r2SCAN+rVV10 run on Ba4ZnBi4 (P42/nmc) finished: Ba 5d projected DOS at the Fermi level (states/eV per Ba atom) = 0.35, Zn 3d projected DOS at the Fermi level (states/eV per Zn atom) = 0.019, Bi 6s projected DOS at the Fermi level (states/eV per Bi atom) = 0.007, Bi 6p projected DOS at the Fermi level (states/eV per Bi atom) = 1.31
r2SCAN run on La2MgAg3Ga4 (P-4m2) finished: La 5d projected DOS at the Fermi level (states/eV per La atom) = 0.89, La 4f projected DOS at the Fermi level (states/eV per La atom) = 0.094, Ag 4d projected DOS at the Fermi level (states/eV per Ag atom) = 0.085, Ga 4s projected DOS at the Fermi level (states/eV per Ga atom) = 0.039, Ga 4p projected DOS at the Fermi level (states/eV per Ga atom) = 0.55